DFT results

Task: estimate the r2SCAN result for La4Zn (I4/mmm).
Answer: shear modulus 21.7 GPa, Young's modulus 52.9 GPa, Poisson ratio 0.22, density 6.12 g/cm³, hydrostatic bulk modulus 31.7 GPa and universal anisotropy index 0.58

Task: estimate the r²SCAN+rVV10 result for ordered Hg$_{0.25}$Cd$_{0.75}$Se (P$\bar{4}$3m, cubic).
Answer: shear modulus 14.0 GPa, Young's modulus 38.5 GPa, Poisson ratio 0.38, density 6.21 g/cm³, hydrostatic bulk modulus 53.7 GPa and universal anisotropy index 1.4